Computed values

crystal; symmetry; case; theory; remark; result
zinc telluride; F-43m; perfect dislocation of pure screw character, Burgers vector 1/2⟨110⟩, line along ⟨110⟩, core structure: shuffle set, in the middle of a six-membered ring, dipole array with cores 21 Å apart; r2SCAN; this method missed its lab check; dislocation core energy difference from the r2SCAN lowest-energy core reconstruction 0.010 eV/Å
BP; F-43m; 30° Shockley partial, Burgers vector 1/6⟨112⟩, line along ⟨110⟩, glide plane (111), core structure: shuffle set, without the glide set's core column, dipole array with cores 15 Å apart; r2SCAN; "this method missed its lab check; the structures' cores lie at unlike spacings"; core energy relative to the lowest-energy core structure in r2SCAN, average of the B and P cores 0.701 eV/Å
aluminium nitride; P6_3mc; threading edge dislocation (TED), Burgers vector 1/3⟨11-20⟩, line along [0001], glide plane (1-100), core structure: 5/7 ring, dipole array with cores 18 Å apart; HSE06 on r²SCAN geometries; "the same calculation in r2SCAN missed its lab check; depends a little on where the elastic correction puts the line; microscopy shows another core structure; its two lowest structures tie in other cells; the structures' cores lie at unlike spacings"; dislocation core energy difference from the r2SCAN lowest-energy core reconstruction 0.289 eV/Å
gallium monoarsenide; F-43m; 90° Shockley partials, Burgers vector 1/6⟨112⟩, line along ⟨110⟩, glide plane (111), core structure: glide set, with the single-period reconstruction, dipole array with cores 20 Å apart; dielectric-dependent r²SCAN hybrid on r²SCAN geometries; "the same calculation in r2SCAN missed its lab check; the cell has little or no gap, so it may not be converged; an electronic state is unsure"; core energy relative to the lowest-energy core structure in r2SCAN, average of the As and Ga cores 0.053 eV/Å
InN; P63mc; basal 90° Shockley partial, Burgers vector 1/3⟨1-100⟩, line along ⟨11-20⟩, glide plane (0001), core structure: glide set, with the double-period reconstruction, dipole array with cores 17 Å apart; HSE06 on r²SCAN geometries; "the same calculation in r2SCAN missed its lab check; the cell has little or no gap, so it may not be converged; depends a little on where the elastic correction puts the line; the structures' cores lie at unlike spacings"; core energy relative to the lowest-energy core structure in r2SCAN, average of the In and N cores 0.082 eV/Å
zinc monoselenide; F-43m; 30° Shockley partials, Burgers vector 1/6⟨112⟩, line along ⟨110⟩, glide plane (111), core structure: glide set, unreconstructed, dipole array with cores 19 Å apart; r2SCAN; this method missed its lab check; core energy relative to the lowest-energy core structure in r2SCAN, average of the Se and Zn cores 0.002 eV/Å
indium monoarsenide; F-43m; perfect dislocation of pure screw character, Burgers vector 1/2⟨110⟩, line along ⟨110⟩, core structure: glide set, reconstructed with a double period, dipole array with cores 21 Å apart; HSE06 on r²SCAN geometries; "the same calculation in r2SCAN missed its lab check; the lowest core is split in two, so its energy depends on the cell"; dislocation core energy difference from the r2SCAN lowest-energy core reconstruction 0.024 eV/Å
indium monophosphide; F-43m; perfect dislocation of pure screw character, Burgers vector 1/2⟨110⟩, line along ⟨110⟩, core structure: shuffle set, in the middle of a six-membered ring, dipole array with cores 20 Å apart; dielectric-dependent r²SCAN hybrid on r²SCAN geometries; the same calculation in r2SCAN missed its lab check; dislocation core energy difference from the r2SCAN lowest-energy core reconstruction 0.011 eV/Å